Pd3Te2 (space group Ia-3d) by r²SCAN → density 8.62 g cm⁻³, energy relative to the most stable decomposition products 189 meV per atom, cohesive energy per atom 3.58 eV/atom, total density of states (TDOS) at EF 0.62 per eV per atom [lab value: Pd3Te2 (Rh3Te2 type, Cmcm): density = 9.87 g/cm³ (X-ray density, X-ray diffraction)]
LaHf3As4 (space group R-3m) by r2SCAN+rVV10 → density 9.26 g cm⁻³, energy relative to the most stable decomposition products 32 meV per atom, cohesive energy per atom 5.87 eV/atom, total density of states (TDOS) at EF 0.33 per eV per atom